DFT (PBEsol) predicts that the (11-20) facet of hexagonal CoNi5 intermetallic (P-6m2, no. 187) (film 6.1 angstroms in thickness) has a D(E) averaged from about 0.2 eV below to about 0.2 eV above EF of 1.587 states/eV per atom, a spin polarization near EF of -79.19 % and a maximum local spin moment of 1.967 Bohr magnetons.
DFT (PBEsol) predicts that the (101) facet of tetragonal Nb5Al3 intermetallic (I4/mcm, no. 140) (film 9.1 angstroms in thickness) has a D(E) averaged from about 0.2 eV below to about 0.2 eV above EF of 0.947 states/eV per atom.
rev-vdW-DF2 predicts that rhombohedral VCl3 (vanadium(III) chloride) (R-3, no. 148) has a D(E) averaged from about 0.2 eV below to about 0.2 eV above EF of 0.957 states/eV per atom, a spin polarization near EF of 100 % and a maximum local spin moment of 1.846 Bohr magnetons.
hybrid DFT (HSE06) predicts that the (11-20) surface of Ti2SnN (R3m) (4.6 Å film) has a D(E) averaged from about 0.2 eV below to about 0.2 eV above EF of 0.444 states/eV per atom.
r2SCAN+SOC gives tetragonal hafnium zirconium titanium nitride HfZr2TiN4(110) surface (P4mm, no. 99) (film 9.0 angstroms in thickness) a D(E) averaged from about 0.2 eV below to about 0.2 eV above EF of 0.406 states/eV per atom.
DFT (r2SCAN) predicts that a (10-10)-oriented film of scandium manganese arsenide Sc6MnAs2 (thickness: approx. 12 Å, indexing: ordered cell, substitution: Hf for outermost Sc) has a D(E) averaged from about 0.2 eV below to about 0.2 eV above EF of 0.561 states/eV per atom, a spin polarization near EF of 15.27 % and a maximum local spin moment of 2.585 Bohr magnetons.
DFT (r2SCAN) predicts that the (100) surface of Au3InSb2 (I4/mmm) (7.9 Å film) (remark: doubtful) has a D(E) averaged from about 0.2 eV below to about 0.2 eV above EF of 0.563 states/eV per atom.
DFT (r2SCAN) gives the (110) facet of tetragonal Fe2PtPdNi2 intermetallic (P4/mmm, no. 123) (film 11.1 angstroms in thickness) a D(E) averaged from about 0.2 eV below to about 0.2 eV above EF of 0.826 states/eV per atom and a maximum local spin moment of 3.343 Bohr magnetons.
r2SCAN+SOC predicts that hexagonal Ti3Hf3Ge2Si(10-10) surface (P-62m, no. 189) (film 6.0 angstroms in thickness) has a D(E) averaged from about 0.2 eV below to about 0.2 eV above EF of 1.207 states/eV per atom.
hybrid DFT (HSE06) gives tetragonal gold gallium antimonide Au2GaSb (I-42d, no. 122) a D(E) averaged from about 0.2 eV below to about 0.2 eV above EF of 0.347 states/eV per atom.
r2SCAN+SOC predicts that the (100) facet of monoclinic Ta5Mo intermetallic (C2/m, no. 12) (film 4.9 angstroms in thickness) has a D(E) averaged from about 0.2 eV below to about 0.2 eV above EF of 0.591 states/eV per atom.
GAM predicts that tetragonal W2VGe3Si3(110) surface (I4mm, no. 107) (film 9.1 angstroms in thickness) has a D(E) averaged from about 0.2 eV below to about 0.2 eV above EF of 0.708 states/eV per atom.
hybrid DFT (HSE06) gives the (110) surface of AgBi2F8 (C2/m) (10.5 Å film) a D(E) averaged from about 0.2 eV below to about 0.2 eV above EF of 0.160 states/eV per atom.
DFT (r2SCAN) gives the (11-20) facet of hexagonal HfZr2 intermetallic (P6/mmm, no. 191) (film 9.9 angstroms in thickness) a D(E) averaged from about 0.2 eV below to about 0.2 eV above EF of 1.292 states/eV per atom.
DFT (PBEsol) gives tetragonal cerium palladium silicide CePd2Si2 (I4/mmm, no. 139) (remark: doubtful) a D(E) averaged from about 0.2 eV below to about 0.2 eV above EF of 1.248 states/eV per atom.
HSEsol gives the (110) facet of tetragonal NiAu4Ag intermetallic (P4/mmm, no. 123) (film 8.1 angstroms in thickness) a D(E) averaged from about 0.2 eV below to about 0.2 eV above EF of 0.318 states/eV per atom.